DFT results

Mo (molybdenum) (Im3̄m), decohesion at a (100) layer of selenium atoms substituting for molybdenum, Se areal density 2.52 nm⁻², i.e. 1 per 4 in-plane primitive cells, uncharged cell, interlayer spacing 1.58 Å at the cut by r2SCAN (remark: r2SCAN probably overstates the clean faces' magnetism) → rigid decohesion energy at an opening of 2.2 Å 5.226 J/m², unrelaxed cleavage energy at full separation 6.210 J/m²
AlP (aluminum phosphide) (F4̄3m), cleavage along the (111) plane, complementary Al- and P-terminated surfaces, initial interplanar distance 2.37 Å at the cleavage plane by r2SCAN (remark: may depend on the slab's thickness) → unrelaxed cleavage energy at full separation 3.715 J/m²
SiC (silicon carbide) (P6₃mc), cleavage along the (0001) plane, wurtzite, asymmetric cut between planes 1.90 Å apart, Si outermost on one half, C on the other by r2SCAN → rigid decohesion energy at an opening of 1.05 Å 4.986 J/m², rigid decohesion energy at an opening of 1.4 Å 6.276 J/m², rigid decohesion energy at an opening of 1.9 Å 7.046 J/m², rigid decohesion energy at an opening of 2.6 Å 7.409 J/m², rigid decohesion energy at an opening of 3.6 Å 7.545 J/m²
Ir (iridium) (Fm3̄m), decohesion at a (111) layer of manganese atoms substituting for iridium, Mn areal density 3.91 nm⁻², i.e. 1 per 4 in-plane primitive cells, uncharged cell, interlayer spacing 2.22 Å at the cut by r2SCAN → rigid decohesion energy at an opening of 0.25 Å 0.518 J/m², rigid decohesion energy at an opening of 0.45 Å 1.288 J/m², rigid decohesion energy at an opening of 0.65 Å 2.078 J/m², rigid decohesion energy at an opening of 0.9 Å 2.931 J/m², rigid decohesion energy at an opening of 1.4 Å 4.059 J/m², rigid decohesion energy at an opening of 2.2 Å 4.792 J/m²
BP (F-43m), cleavage on the (100) plane, cut between atomic planes 1.13 Å apart, with P outermost on one side and B on the other by r2SCAN → rigid decohesion energy at an opening of 0.15 Å 0.243 J/m², rigid decohesion energy at an opening of 0.3 Å 0.885 J/m², rigid decohesion energy at an opening of 0.45 Å 1.800 J/m², rigid decohesion energy at an opening of 0.6 Å 2.867 J/m², rigid decohesion energy at an opening of 0.8 Å 4.170 J/m², rigid decohesion energy at an opening of 1.05 Å 5.443 J/m²
PtSe₂ (platinum diselenide) (P3̄m1), cleavage along the (0001) plane, 1T, fracture plane between atomic planes 2.70 Å apart, Se termination on both cleaved faces by r2SCAN+rVV10 → rigid decohesion energy at an opening of 1.05 Å 0.120 J/m², rigid decohesion energy at an opening of 1.4 Å 0.171 J/m², rigid decohesion energy at an opening of 1.9 Å 0.230 J/m², rigid decohesion energy at an opening of 2.6 Å 0.287 J/m², rigid decohesion energy at an opening of 3.6 Å 0.332 J/m², unrelaxed cleavage energy at full separation 0.385 J/m²
PtSi (Pnma), cleavage on the (101) plane, MnP-type structure, axes b < a < c, cut between atomic planes 0.78 Å apart, with Si outermost on both sides by r2SCAN (remark: in r2SCAN the structure is unstable, or nearly so, even before it's strained) → rigid decohesion energy at an opening of 0.15 Å 0.121 J/m², rigid decohesion energy at an opening of 0.3 Å 0.416 J/m², rigid decohesion energy at an opening of 0.45 Å 0.801 J/m², rigid decohesion energy at an opening of 0.55 Å 1.077 J/m², rigid decohesion energy at an opening of 0.6 Å 1.216 J/m², rigid decohesion energy at an opening of 0.8 Å 1.746 J/m²
Sc (scandium) (P6₃/mmc), cleavage along the (101̄1) plane, cleaved between atomic layers spaced 2.10 Å apart by r2SCAN (remark: a lower, probably false magnetic state was set aside) → rigid decohesion energy at an opening of 1.05 Å 0.906 J/m², rigid decohesion energy at an opening of 1.4 Å 1.292 J/m², rigid decohesion energy at an opening of 1.9 Å 1.754 J/m², rigid decohesion energy at an opening of 2.6 Å 2.205 J/m², rigid decohesion energy at an opening of 3.6 Å 2.531 J/m², unrelaxed cleavage energy at full separation 2.701 J/m²
BaTiO3 (P4mm), cleavage on the (001) plane, tetragonal perovskite structure, cut between atomic planes 1.97 Å apart, with O outermost on one side and Ba on the other by r2SCAN (remark: in r2SCAN the structure is unstable, or nearly so, even before it's strained) → rigid decohesion energy at an opening of 1.4 Å 1.530 J/m², rigid decohesion energy at an opening of 1.9 Å 1.934 J/m², rigid decohesion energy at an opening of 2.6 Å 2.304 J/m², rigid decohesion energy at an opening of 3.6 Å 2.599 J/m²
IrSi (Pnma), cleavage on the (101) plane, MnP-type structure, axes b < a < c, cut between atomic planes 0.98 Å apart, with Si outermost on both sides by r2SCAN → rigid decohesion energy at an opening of 1.05 Å 3.089 J/m², rigid decohesion energy at an opening of 1.4 Å 3.797 J/m², rigid decohesion energy at an opening of 1.9 Å 4.291 J/m², rigid decohesion energy at an opening of 2.6 Å 4.597 J/m², rigid decohesion energy at an opening of 3.6 Å 4.722 J/m², unrelaxed cleavage energy at full separation 4.764 J/m²
CeO₂ (ceria) (Fm3̄m), cleavage along the (311) plane, fluorite structure, cleaved between atomic layers 0.82 Å apart, both surfaces O-terminated by r2SCAN → rigid decohesion energy at an opening of 0.15 Å 0.128 J/m², rigid decohesion energy at an opening of 0.3 Å 0.443 J/m², rigid decohesion energy at an opening of 0.45 Å 0.864 J/m², rigid decohesion energy at an opening of 0.6 Å 1.331 J/m², rigid decohesion energy at an opening of 0.64 Å 1.458 J/m², rigid decohesion energy at an opening of 0.8 Å 1.961 J/m²
CdS (cadmium sulfide) (F4̄3m), cleavage along the (110) plane, interlayer spacing 2.08 Å at the cut, mixed Cd/S termination on both faces by r2SCAN → rigid decohesion energy at an opening of 0.15 Å 0.045 J/m², rigid decohesion energy at an opening of 0.3 Å 0.151 J/m², rigid decohesion energy at an opening of 0.45 Å 0.288 J/m², rigid decohesion energy at an opening of 0.56 Å 0.396 J/m², rigid decohesion energy at an opening of 0.6 Å 0.436 J/m², rigid decohesion energy at an opening of 0.8 Å 0.627 J/m²
MoSi₂ (molybdenum disilicide) (I4/mmm), brittle cleavage on a (001) plane containing an interstitial oxygen layer, C11b structure, 2.44 O per nm² or 1 per 4 primitive cells of the plane, charge-neutral cell, cleaved between atomic planes 1.33 Å apart, Si-terminated on both sides by r2SCAN → rigid decohesion energy at an opening of 0.25 Å 0.335 J/m², rigid decohesion energy at an opening of 0.45 Å 0.871 J/m², rigid decohesion energy at an opening of 0.56 Å 1.197 J/m², rigid decohesion energy at an opening of 0.65 Å 1.464 J/m², rigid decohesion energy at an opening of 0.9 Å 2.171 J/m², rigid decohesion energy at an opening of 1.4 Å 3.227 J/m²
IrO₂ (iridium oxide) (P4₂/mnm), cleavage along the (110) plane, rutile-type, interlayer spacing 0.74 Å at the cleavage plane, O as the top layer of each surface by r2SCAN (remark: may be of another magnetic state) → rigid decohesion energy at an opening of 1.05 Å 2.713 J/m², rigid decohesion energy at an opening of 1.4 Å 3.146 J/m², rigid decohesion energy at an opening of 1.9 Å 3.451 J/m², rigid decohesion energy at an opening of 2.6 Å 3.607 J/m², rigid decohesion energy at an opening of 3.6 Å 3.671 J/m², unrelaxed cleavage energy at full separation 3.692 J/m²
Cu (copper) (Fm3̄m), decohesion at a (100) layer of scandium atoms substituting for copper, Sc areal density 3.92 nm⁻², i.e. 1 per 4 in-plane primitive cells, uncharged cell, interlayer spacing 1.79 Å at the cut by r2SCAN → rigid decohesion energy at an opening of 0.25 Å 0.222 J/m², rigid decohesion energy at an opening of 0.45 Å 0.599 J/m², rigid decohesion energy at an opening of 0.65 Å 1.032 J/m², rigid decohesion energy at an opening of 0.9 Å 1.561 J/m², rigid decohesion energy at an opening of 1.4 Å 2.389 J/m², rigid decohesion energy at an opening of 2.2 Å 3.065 J/m²
Mo₂C (dimolybdenum carbide) (Pbcn), cleavage along the (100) plane, ζ-Fe₂N structure, a < c < b, split atomic plane distributed over both halves, C outermost on each face by r2SCAN (remark: this cut was chosen for its relaxed work, and a flat one may break fewer bonds) → rigid decohesion energy at an opening of 1.4 Å 5.338 J/m², rigid decohesion energy at an opening of 1.9 Å 6.345 J/m², rigid decohesion energy at an opening of 2.6 Å 6.872 J/m², rigid decohesion energy at an opening of 3.6 Å 7.069 J/m², unrelaxed cleavage energy at full separation 7.124 J/m²
CuAl₂ (copper dialuminide) (I4/mcm), cleavage along the (110) plane, C16 type, interplanar gap 1.35 Å at the cut, outermost layers holding 1 and 2 Al atoms per cell on the two faces by r2SCAN → rigid decohesion energy at an opening of 1.05 Å 1.473 J/m², rigid decohesion energy at an opening of 1.4 Å 1.852 J/m², rigid decohesion energy at an opening of 1.9 Å 2.154 J/m², rigid decohesion energy at an opening of 2.6 Å 2.357 J/m², rigid decohesion energy at an opening of 3.6 Å 2.476 J/m², unrelaxed cleavage energy at full separation 2.521 J/m²
CoSi₂ (cobalt disilicide) (Fm3̄m), decohesion at a (111) layer of chromium atoms substituting for cobalt, C1 fluorite type, Cr density 2.05 nm⁻² (1/4 planar primitive cells), cell kept neutral, split between atomic planes 1.53 Å apart, Si as the outermost layer on each side by r2SCAN → rigid decohesion energy at an opening of 0.25 Å 0.396 J/m², rigid decohesion energy at an opening of 0.45 Å 0.972 J/m², rigid decohesion energy at an opening of 0.65 Å 1.540 J/m², rigid decohesion energy at an opening of 0.9 Å 2.135 J/m², rigid decohesion energy at an opening of 1.4 Å 2.857 J/m², rigid decohesion energy at an opening of 2.2 Å 3.177 J/m²